First-principles data

compound	symmetry	case	theory	remark	result
Nb54F	P-4m2	no spin	DFT-r2SCAN	-	density 8.48 g/cm3; energy of cohesion 6.36 eV/atom; DOS(E_F) 1.326 per eV per atom
galaxite (manganese aluminum oxide)	-	(100)-oriented surface	r²SCAN+U+rVV10	may be polar	γ_surf 2.15 J m-2
tetragonal SnVO₄ (tin vanadium oxide)	I4₁md, tetragonal	-	r²SCAN+U+rVV10	-	formation energy per atom -2.19 eV/atom
tetragonal Bi₂OSe₂	P4/nmm, tetragonal	Ga at the Bi position (Ga(Bi))	the study of a defect (r²SCAN+rVV10, against HSE06's band edges)	-	defect formation energy for a midgap Fermi level, minimized over the allowed atomic chemical potentials 1.81 eV
monoclinic Ca₇Cu₁₆MoS₁₆ (calcium copper molybdenum sulfide)	C2/m, monoclinic	-	DFT-r2SCAN	-	G 36 GPa; E-modulus 94 GPa
monoclinic Tb₂MgIr₂ intermetallic	C2/c, monoclinic	neutral Tb vacancy (V(Tb))	DFT-r2SCAN	4f moments left out	total magnetic moment change ΔM upon vacancy formation 0.00 Bohr magnetons
cubic ZrCu₂Zn intermetallic	Fm-3m, cubic	-	DFT-r2SCAN	-	B_0 137 GPa
Y24Al7MoO48	P1	(11-1) surface	DFT-r2SCAN	-	γ_surf 1.11 J m-2
tetragonal In₂AlSb₃ (indium aluminum antimonide)	I-4m2, tetragonal	-	r²SCAN+rVV10	-	magnetic moment per atom 0.00 Bohr magnetons per atom
monoclinic TaNb₅C₄ (tantalum niobium carbide)	C2/m, monoclinic	dilute Si impurity	DFT-r2SCAN	-	solution energy of Si on the C site 2.01 eV; solution energy of Si on the C site at saturation 3.49 eV; relaxation volume of Si on the C site 10.8 Å^3
tetragonal SrCd₁₅Zn₁₆Se₃₂ (strontium cadmium zinc selenide)	I-4m2, tetragonal	-	HSEsol	-	volume 25.3 Å3/atom
Ba3In2(AsO4)4	P21/c	(102) surface	DFT-r2SCAN	-	γ_surf 0.81 J m-2
CaRh2Sn	Fm-3m	(331) surface	DFT-r2SCAN	-	γ_surf 1.15 J m-2
rhombohedral La₃Ir₂ intermetallic	R-3, rhombohedral	(10-11)-oriented surface	DFT-r2SCAN	-	γ_surf 0.77 J m-2
LiNiNbO4	P4322	(110) surface	DFT-r2SCAN	-	γ_surf 0.70 J m-2
monoclinic CaAu₂Sn₃ intermetallic	C2/m, monoclinic	-	DFT-r2SCAN	-	magnetic moment per atom 0.00 Bohr magnetons per atom
monoclinic barium hexathiodiphosphate(IV) (Ba₂P₂S₆)	P2₁/c, monoclinic	-	r²SCAN+U ΔSCF, scaled to measurement	-	est. first 4f-to-5d transition energy of Ce(III) in absorption 3.40 eV
orthorhombic Dy₂AgO₄ (dysprosium silver oxide)	Cmce, orthorhombic	-	r²SCAN+rVV10	4f moments left out	magnetic moment per atom 0.00 Bohr magnetons per atom
orthorhombic Dy₃Cu₂Ga₃ intermetallic	Cmcm, orthorhombic	-	DFT-r2SCAN	-	density 8.62 g/cm3; energy relative to competing phases 19 meV atom⁻¹; DOS(E_F) 0.56 per eV per atom
monoclinic Mn₆Fe₇ intermetallic	C2/m, monoclinic	-	DFT-r2SCAN	-	density 7.38 g/cm3; energy relative to competing phases 100 meV atom⁻¹; energy of cohesion 3.90 eV/atom; DOS(E_F) 0.66 per eV per atom
orthorhombic selenium(IV) fluoride (SeF₄)	P2₁2₁2₁, orthorhombic	-	evGW0	-	theoretical energy gap 8.70 eV
orthorhombic V₅As₃ (vanadium arsenide)	Pnma, orthorhombic	-	r²SCAN+rVV10	-	G 69 GPa; E-modulus 167 GPa
tetragonal MgCdTe₂ (magnesium cadmium telluride)	P-4m2, tetragonal	-	r²SCAN, without spin-orbit coupling, averaged at 300 K, over all directions	-	⟨m_h*⟩ 0.79 m₀
rhombohedral MgHgSeS	R3m, rhombohedral	S interstitial (Sᵢ)	the study of a defect (r²SCAN+rVV10, against HSE06's band edges)	-	defect formation energy for a midgap Fermi level, minimized over the allowed atomic chemical potentials 0.92 eV; interstitial formation energy at mid-gap (elemental reference) 0.91 eV